GaIrRuCr (F4̄3m) by DFT-r2SCAN => nearest-neighbour Cr–Ir distance 2.60 Å, nearest-neighbour Cr–Ru distance 2.60 Å, nearest-neighbour Ru–Ga distance 2.60 Å
Ga₆CuLa (P4/mmm) by DFT-r2SCAN => Ga–Ga nearest-neighbor distance 2.43 Å, nearest-neighbour Cu–Ga distance 2.55 Å, nearest-neighbour La–Ga distance 3.34 Å
ZnAu₂Ag₉ (P4/mmm) by DFT-r2SCAN => Ag–Ag nearest-neighbor distance 2.84 Å, nearest-neighbour Ag–Zn distance 2.84 Å, nearest-neighbour Ag–Au distance 2.90 Å
HfNb2Te4Se2 (P3m1) by r2SCAN+rVV10 => nearest-neighbour Hf–Se distance 2.69 Å, nearest-neighbour Nb–Te distance 2.81 Å
Ga₄InMg₂ (P1) by DFT-r2SCAN => Ga–Ga nearest-neighbor distance 2.53 Å, nearest-neighbour In–Ga distance 2.76 Å, nearest-neighbour Mg–Ga distance 2.79 Å
C7H8N2O (C2/c) by r2SCAN+rVV10 => nearest-neighbour H–N distance 1.04 Å, nearest-neighbour C–H distance 1.08 Å, nearest-neighbour C–O distance 1.23 Å, nearest-neighbour C–N distance 1.33 Å
HgP2 (P21/c) by DFT-r2SCAN => P–P nearest-neighbor distance 2.19 Å, nearest-neighbour Hg–P distance 2.49 Å
HgCeF₆ (Fm3̄m) by DFT-r2SCAN => nearest-neighbour Ce–F distance 2.16 Å, nearest-neighbour Hg–F distance 2.28 Å
Ag₂Mg₅ (C2/c) by DFT-r2SCAN => nearest-neighbour Mg–Ag distance 2.81 Å
C₈H₇BrO₂Ru (P1̄) by r2SCAN+rVV10 => nearest-neighbour H–C distance 1.08 Å, nearest-neighbour C–O distance 1.15 Å, C–C nearest-neighbor distance 1.42 Å, nearest-neighbour Ru–C distance 1.86 Å, nearest-neighbour Ru–Br distance 2.56 Å
TlZnScF6 (Imma) by DFT-r2SCAN => nearest-neighbour Zn–F distance 1.96 Å, nearest-neighbour Sc–F distance 2.00 Å, nearest-neighbour Tl–F distance 2.53 Å
AgMgSc₂ (Fm3̄m) by DFT-r2SCAN => nearest-neighbour Sc–Ag distance 3.02 Å, nearest-neighbour Sc–Mg distance 3.02 Å
SnAgPdMg (F4̄3m) by DFT-r2SCAN => nearest-neighbour Mg–Ag distance 2.85 Å, nearest-neighbour Mg–Pd distance 2.85 Å, nearest-neighbour Pd–Sn distance 2.85 Å
NiFeSi (P6̄2m) by DFT-r2SCAN => nearest-neighbour Ni–Si distance 2.24 Å, nearest-neighbour Fe–Si distance 2.41 Å
ScBaIO₆ (P312) by DFT-r2SCAN => nearest-neighbour I–O distance 1.89 Å, nearest-neighbour Sc–O distance 2.11 Å, nearest-neighbour Ba–O distance 2.71 Å
Bi₄In₂MgBa₂ (C2/m) by r2SCAN+rVV10 => nearest-neighbour In–Bi distance 2.94 Å, nearest-neighbour Mg–Bi distance 3.21 Å, nearest-neighbour Ba–Bi distance 3.53 Å
ZrPd2Pt (P4/mmm) by DFT-r2SCAN => Pd–Pd nearest-neighbor distance 2.82 Å, nearest-neighbour Zr–Pt distance 2.82 Å
Pa₄ThO₁₀ (R3̄m) by DFT-r2SCAN => nearest-neighbour Pa–O distance 2.33 Å, nearest-neighbour Th–O distance 2.39 Å
Zn₇Au₄Ba₃ (C2/m) by DFT-r2SCAN => Zn–Zn nearest-neighbor distance 2.48 Å, nearest-neighbour Au–Zn distance 2.67 Å, nearest-neighbour Ba–Zn distance 3.20 Å, nearest-neighbour Ba–Au distance 3.26 Å
Ga₂ZnAgCa (I4̄m2) by DFT-r2SCAN => Ga–Ga nearest-neighbor distance 2.48 Å, nearest-neighbour Ag–Ga distance 2.58 Å, nearest-neighbour Zn–Ga distance 2.58 Å, nearest-neighbour Ca–Ga distance 3.27 Å
Nb₄Bi₅AgO₁₈ (Cm) by DFT-r2SCAN => nearest-neighbour Nb–O distance 1.85 Å, nearest-neighbour Bi–O distance 2.18 Å, nearest-neighbour Ag–O distance 2.45 Å
CdGdCsO₃ (Cmcm) by DFT-r2SCAN => nearest-neighbour Cd–O distance 2.09 Å, nearest-neighbour Gd–O distance 2.36 Å, nearest-neighbour Cs–O distance 2.95 Å
Pu₄PaO₁₀ (I4/m) by DFT-r2SCAN => nearest-neighbour Pa–O distance 2.30 Å, nearest-neighbour Pu–O distance 2.34 Å
CsBaScBr6 (P-31c) by r2SCAN+rVV10 => nearest-neighbour Sc–Br distance 2.66 Å, nearest-neighbour Ba–Br distance 3.21 Å, nearest-neighbour Cs–Br distance 3.53 Å
MgSmNaCl₆ (P3̄1c) by r2SCAN+rVV10 => nearest-neighbour Mg–Cl distance 2.51 Å, nearest-neighbour Sm–Cl distance 2.70 Å, nearest-neighbour Na–Cl distance 2.81 Å
Ti5MnAl2 (I4/mmm) by DFT-r2SCAN => nearest-neighbour Ti–Mn distance 2.69 Å, Ti–Ti nearest-neighbor distance 2.69 Å, nearest-neighbour Ti–Al distance 2.78 Å
AlGd₂SiI₂ (P3m1) by r2SCAN+rVV10 => nearest-neighbour Al–Si distance 2.42 Å, nearest-neighbour Gd–Si distance 3.02 Å, nearest-neighbour Gd–Al distance 3.04 Å, nearest-neighbour Gd–I distance 3.14 Å
TiLi₃NaSe₄ (P4̄3m) by r2SCAN+rVV10 => nearest-neighbour Ti–Se distance 2.37 Å, nearest-neighbour Li–Se distance 2.57 Å, nearest-neighbour Na–Se distance 2.93 Å
Ga₁₁PdSr (C2/m) by DFT-r2SCAN => Ga–Ga nearest-neighbor distance 2.60 Å, nearest-neighbour Pd–Ga distance 2.60 Å, nearest-neighbour Sr–Ga distance 3.34 Å
PtRh₂Mg₅ (Pbam) by DFT-r2SCAN => nearest-neighbour Mg–Pt distance 2.61 Å, nearest-neighbour Mg–Rh distance 2.71 Å
CaLa2Cu2 (P4/mbm) by DFT-r2SCAN => Cu–Cu nearest-neighbor distance 2.80 Å, nearest-neighbour La–Cu distance 3.04 Å, nearest-neighbour Ca–Cu distance 3.32 Å
IrRh₂Ni₂ (R3̄m) by DFT-r2SCAN => Ni–Ni nearest-neighbor distance 2.45 Å, nearest-neighbour Ni–Rh distance 2.58 Å, Ir–Ir nearest-neighbor distance 2.65 Å